Calculated properties

## 4H-SnS2
PBE+D3(BJ) results
formation energy: -0.53 eV per atom
measured: SnS2 (P-3m1): formation enthalpy = -153.6 kJ/mol (298 K)

## monoclinic Sn4S5Se3 (Cm), ordered Cm structure with 33% unlike-atom pairs
DFT (LDA) results
formation energy: -0.42 eV per atom

## tetragonal PrCr4Al8 (I4/mmm)
DFT-PBE results
formation energy: -0.19 eV per atom

## Cu5Cl4Br (I4/mmm)
PET-OMat-S (machine-learned potential) results
formation energy: -0.32 eV per atom

## rhombohedral Ni4SnSi3 (R3)
RPBE results
formation energy: -0.21 eV per atom

## orthorhombic YSc2In2N5 (Amm2)
DFT-PBEsol results
formation energy: -1.09 eV per atom

## HgS (P3121)
PBE+D3(BJ) results
remark: doubtful: it includes the strain energy of another functional's geometry
formation energy: -0.16 eV per atom
measured: formation enthalpy = -58.2 kJ/mol (298 K, red form)

## Sn2CdZnO4 (P4/mmm)
DFT-PBEsol results
formation energy: -0.91 eV per atom

## hexagonal LiScTa (P6_3/mmc)
DFT (r2SCAN) results
formation energy: 0.42 eV per atom

## rhombohedral FePt2Ni4 (R-3m)
DFT (r2SCAN) results
remark: doubtful: it includes the strain energy of another functional's geometry
formation energy: -0.02 eV per atom

## orthorhombic TeO2 (P2_12_12_1)
PBE+D3(BJ) results
remark: doubtful: it includes the strain energy of another functional's geometry
formation energy: -1.08 eV per atom
measured: TeO2 (P41212): formation enthalpy = -77.69 kcal/mol (298 K)

## trigonal Cs2PtSi2 (P-3m1)
MS2 results
formation energy: 0.11 eV per atom